crystal & system & method & remark & result \\
\hline
TeF2 + F⁺ + 2e⁻ channel in the electron ionization of gas-phase TeF3 & - & ωB97M-V//ωB97X-D3(BJ) & not checked against measurements & 0 K thermochemical threshold energy 20.65 eV \\
non-crystalline In-Zn oxide of metal composition In:Zn = 1:5 & O atom (bonded to 1 In and 2 Zn at 1.92 to 2.11 Å), quenched structure 1, no defects & DFT-r2SCAN & such values missed their lab check; a learned potential made the glass & C_Q(¹⁷O) 3.89 MHz; quadrupole asymmetry parameter η 0.48 \\
freestanding ZrO2 membrane with (011) faces and 8 cation layers, derived from the polar oIII polymorph (Pca2_1) & polar direction c, strained +3% along both in-plane directions, no surface passivation, sides designated by the polarization of the bulk-truncated slab & r2SCAN+rVV10 & not checked against measurements; the film left that phase as it relaxed, and what it became depends on the search & mean cation–anion bond length in cation layer 1 (numbered from the positively polarized face) 2.124 Å; mean cation–anion bond length in cation layer 2 (numbered from the positively polarized face) 2.145 Å; mean cation–anion bond length in cation layer 3 (numbered from the positively polarized face) 2.119 Å; mean cation–anion bond length in cation layer 4 (numbered from the positively polarized face) 2.128 Å; mean cation–anion bond length in cation layer 5 (numbered from the positively polarized face) 2.128 Å; mean cation–anion bond length in cation layer 6 (numbered from the positively polarized face) 2.119 Å \\
2H-MoS2 & C interstitial & r2SCAN+rVV10 with HSE06 band edges & a lower state may be missing & highest stable defect charge state 0.00 e; lower limit of the stable charge states -2 e \\
w-AlN:In with In at 8.33% of cation sites, filling adjacent (0001) cation layers successively & Al44In4N48 supercell, zero stress & DFT (LDA) & not checked against measurements & a-axis lattice constant 3.120 Å; unit-cell dimension along the c axis 5.016 Å \\
the reaction C2H2* → 2 CH* on Mo(110) & - & r2SCAN+rVV10//rev-vdW-DF2 & not checked against measurements & reaction energy at infinite separation of the adsorbed species -0.13 eV \\
PH2/MoSi2(10-11) (hexagonal phase, Si termination) & - & rev-vdW-DF2 & the surface itself rearranges & q_Bader(ads) -0.42 e; change in work function due to adsorption of one adsorbate per 1.07 nm² -0.44 eV; maximum harmonic vibrational wavenumber of the adsorbate 2326 cm⁻¹ \\
non-crystalline InGaZnO4 carrying 6.9 OH per nm² of surface & F atom (bonded to In of the surface; F-surface In 2.09 Å) of reacted ClF3 (split into ClF2O (with O from the slab, on In) and F (on In)), adsorbed at an areal density of 0.86/nm² & r2SCAN ΔSCF on r2SCAN+rVV10 geometries & its lab check passed, but had no case like this; one small patch, and a learned potential made the glass; the surface is metastable, as it has a lower form; other products may be lower & BE(F 1s) relative to E_vac of the surface prior to adsorption (single-line experimental calibration) 687.77 eV \\
interstitial H in non-crystalline Ga2O3 & model 2 (180 atoms/cell) & HSE06 (relaxed in HSE06) + transition-state theory with r2SCAN prefactors & a learned potential made the glass; the activation energy is too high, to judge by measurements & base-10 logarithm of the defect diffusivity in cm²/s at 100 °C in the +1 charge state -17.8; base-10 logarithm of the defect diffusivity in cm²/s at 200 °C in the +1 charge state -14.3; base-10 logarithm of the defect diffusivity in cm²/s at 300 °C in the +1 charge state -12.0; base-10 logarithm of the defect diffusivity in cm²/s at 400 °C in the +1 charge state -10.4 \\
H-free amorphous silicon oxycarbide with 9 at.% C (Si42C10O64 model) & one H2O molecule, TS geometry at one supercell's bottleneck, ringed by 9 Si and 9 O atoms and centred 2.36 Å from the nearest atom of the empty host, with a closest H–O contact of 1.71 Å & r2SCAN+rVV10 & the glass is a bond-switching model; for the intact gas, which may also react with the glass & ω_harm of the guest (highest mode, fixed host) 3830 cm⁻¹; ω_harm of the guest (2nd highest mode, fixed host) 3760 cm⁻¹; 3rd highest guest harmonic frequency in the frozen-host approximation 1610 cm⁻¹; 4th largest harmonic wavenumber of the guest species with the host immobilized 470 cm⁻¹; 5th largest harmonic wavenumber of the guest species with the host immobilized 400 cm⁻¹; 6th largest harmonic wavenumber of the guest species with the host immobilized 340 cm⁻¹ \\
magnesium-doped ZnO, hexagonal BN-like polymorph with planarity enforced, 75% cation-site doping & no applied stress, one SQS realization with cell contents Mg36Zn12O48 & DFT (LDA) & not checked against measurements & a-axis lattice constant 3.439 Å; unit-cell dimension along the c axis 4.187 Å \\
In-Ga-Zn oxide (amorphous, 2:1:1 metal atomic ratio) & O atom (bonded to 4 In at 2.09 to 2.29 Å), quenched structure 6, no defects & HSE06 on r2SCAN geometries & such values missed their lab check; a learned potential made the glass & C_Q(¹⁷O) -2.02 MHz \\
gaseous Si(NEt2)2⁺ & doublet, cation of: bis(diethylamido)silicon & ωB97X-D3(BJ) & - & Hirshfeld partial charge on silicon 0.52 e; Hirshfeld charge on each diethylamido ligand 0.24 e; spin population (Hirshfeld) of the silicon atom 0.62; Hirshfeld spin population on each diethylamido ligand 0.18 \\
gas-phase reaction Si2H6 → SiH3SiH + H2 & - & ωB97M(2)//PBE0-D3(BJ) & not checked against measurements & heat of reaction, ΔH, at 298 K 236.8 kJ/mol \\
Li and Zr co-doped wurtzite GaN (2.08% and 4.17% of cation sites, respectively) & no applied stress, one SQS realization with cell contents Ga45Zr2LiN48 & DFT-r2SCAN & not checked against measurements & k_t² 2.2 % \\
wurtzite GaN with 6.25% Zn on the cation sublattice compensated by V_N on 2.08% of N sites & no applied stress, one SQS realization with cell contents Ga45Zn3N47 & DFT-PBEsol & not checked against measurements & vL along c at constant D 7.72 km s⁻¹ \\